Calculated properties

an As• defect bonded to one each of Al, Ga and In near the Al2O3/In0.5Ga0.5As(001) (As-terminated) interface (1.0 Å into the In0.5Ga0.5As from interface 2, the lower As-terminated (001) face of In0.5Ga0.5As against Al2O3, total charge 0, reaction: As-H + NH3 → As-NH2 + H2) was studied in HSE06 + transition-state theory with a kT/h prefactor (remark: one path at one site in one model; an end point may not be fully relaxed; more than one step, with one saddle converged; not checked against measurements), where its log10 of the ZPE-corrected forward rate constant in s⁻¹ at 125 °C equals -14.5 and its log10 of the ZPE-corrected forward rate constant in s⁻¹ at 400 °C equals -3.1.
Within r2SCAN + transition-state theory with a kT/h prefactor, oxygen vacancy (V_O) close to the interface between amorphous HfO2 and amorphous SiO2 (2.9 Å into the amorphous HfO2 from interface 2, total charge +1, reaction: H in the O vacancy → the vacancy + H on a nearby anion) (remark: one path at one site in one model; not checked against measurements) is found to have a log10 of the ZPE-corrected forward rate constant in s⁻¹ at 125 °C of -29.1 and a log10 of the ZPE-corrected forward rate constant in s⁻¹ at 400 °C of -11.7.